Calculated properties

LDA run on S2SeY3 in P-3m1, Sc_Y (next to 6 S), 1 out of 12 finished: substitution energy E_sub = 0.5 eV
PBEsol run on Ag2La2SiSn (11-20) in P3m1, 9.3-Å-thick slab (remark: doubtful) finished: density of electronic states g(E) within roughly 0.2 eV on either side of the Fermi level = 0.438 states/eV per atom
HSE06 run on GePtSb (010) in P21/c, 9.7-Å-thick slab (remark: doubtful: it includes the strain energy of another functional's geometry) finished: surface formation energy = 1.2 J m⁻²
LC-ωPBE run on CaO6V2 in C2/m, Cd_V, 1 out of 6 (remark: doubtful) finished: calculated largest energy gap near the Fermi level = 4.790 eV
r²SCAN-L run on AlC2Zr3 MAX phase, O_C, O doping level: 25% finished: density of electronic states g(E) within roughly 0.4 eV on either side of the Fermi level = 0.367 states/eV per atom
PBEsol run on AuMgY2 (110) in P4/mmm, 12.9-Å-thick slab finished: WF = 3.6 eV
PET-OMat-S (machine-learned potential) run on Co2Ni6SiGe3 in Pm, neutral Co vacancy (next to 5 Ge and 8 Ni), 24-atom cell, from the pure elements finished: defect formation enthalpy ΔHf = 0.3 eV
LDA run on SnYZn in P63/mmc, In_Sn, 1 out of 12 finished: density of electronic states g(E) within roughly 0.4 eV on either side of the Fermi level = 0.201 states/eV per atom
HISS run on CaPtP in P-6m2, (11-20) surface, 16.1 Å film (remark: doubtful: it includes the strain energy of another functional's geometry) finished: surface formation energy = 1.2 J m⁻²
rVV10 run on CoNbTe2 in P3m1, Nb_Te^× (4-fold site), pure-element reservoirs, 36-atom supercell (remark: doubtful) finished: defect formation enthalpy ΔHf = 4.2 eV
PBE0 run on Al3Ga5N4P4 in Pm, As_P (site 2 of 4), 1 out of 8 finished: calculated largest energy gap near the Fermi level = 0.707 eV, calculated energy gap between occupied and unoccupied states = 0.707 eV
PBEsol+DMFT run on Cu2NiSb4 in C2/m finished: largest paramagnetic-state d-shell local moment at long times = 0.038 μ_B, max. instantaneous d moment = 0.951 μ_B
SOGGA run on Sb4Sc5Se (001) in Immm, 10.1-Å-thick slab finished: density of electronic states g(E) within roughly 0.2 eV on either side of the Fermi level = 0.418 states/eV per atom
OFR2 run on CaLaAuZn in F-43m (remark: doubtful: it includes the strain energy of another functional's geometry) finished: E_form = -0.5 eV per atom
HSE06+D3(BJ) run on Se8Sn3Zr in P2/m, As_Se (site 1 of 3), 1 out of 16 (remark: doubtful: it includes the strain energy of another functional's geometry) finished: substitution energy E_sub = 2.4 eV
HSE06 run on Cu3S2Sc3Se4 in Cm finished: Hill shear modulus = 31.91 GPa, Hill-averaged Young's modulus = 83.65 GPa, energy relative to the composition-weighted average of ScCuSe2 and ScCuS2 in their P3m1 forms = 3.745 meV per atom, ν_VRH = 0.311, isotropic aggregate VP = 4.911 km s⁻¹, transverse elastic wave velocity in the polycrystal = 2.573 km s⁻¹
r²SCAN run on Cs3NaTe4 in Immm, (010) surface, 6.5 Å film finished: mean nearest-neighbour distance = 3.181 Å, slab thickness between the outermost nuclei = 6.957 Å, smallest interatomic separation = 2.794 Å
r²SCAN run on RuRh2Pt in I4/mmm, Zn substituting for Pt, 20% Zn finished: density of electronic states g(E) within roughly 0.4 eV on either side of the Fermi level = 1.039 states/eV per atom
HSE06 run on Bi3Ca2Zn2 in P-1, Ca_Zn^× (site 2 of 2), periodic cell with 28 atoms (remark: doubtful: the average over energy may be far from the value at the Fermi level itself, and can even change the other way) finished: density of electronic states g(E) within roughly 0.4 eV on either side of the Fermi level = 0.051 states/eV per atom
r²SCAN run on MoReS4, neutral Mo vacancy (site 1 of 2) in a sheet, 36-atom cell finished: distance between the outermost atomic planes = 3.123 Å, average outward breathing displacement of the defect's nearest neighbours = 0.056 Å, greatest distance moved by any host atom = 0.340 Å
PBEsol run on YZn6Zr5 (001) in Immm, 21.2-Å-thick slab finished: density of electronic states g(E) within roughly 0.2 eV on either side of the Fermi level = 0.790 states/eV per atom
vdW-DF-cx run on Rh3Sn4 in R-3m finished: density of electronic states g(E) within roughly 0.2 eV on either side of the Fermi level = 0.445 states/eV per atom
HSE06 run on IrSrZn2 in R3m, Ba_Sr, 1 out of 8 (remark: doubtful) finished: density of electronic states g(E) within roughly 0.4 eV on either side of the Fermi level = 0.371 states/eV per atom
r²SCAN+SOC run on Ge3La8Se5 in R-3m, V_Se^× (site 3 of 3), periodic cell with 32 atoms finished: density of electronic states g(E) within roughly 0.4 eV on either side of the Fermi level = 0.395 states/eV per atom